Calculations on an O atom (bonded to 2 Ga and 2 Zn; 3.70 Å from the defect) at interstitial H (charge +1; as a hydroxyl; nearest metals In at 2.3 Å, Zn at 2.4 Å, Zn at 2.4 Å, Ga at 2.7 Å and In at 2.8 Å) in a-InGaZnO4 model prepared by cooling at 3 K/ps with HSE06 on r2SCAN geometries (remark: such values missed their lab check; a learned potential made the glass; includes a lasting rearrangement of the glass) yield a quadrupole coupling C_Q of ¹⁷O of 6.11 MHz.